## intermetallic Nb2W in I4/mmm, tetragonal, (001) face, thickness t = 9.7 Å
r2SCAN+SOC results
surface energy: 2.66 J/m2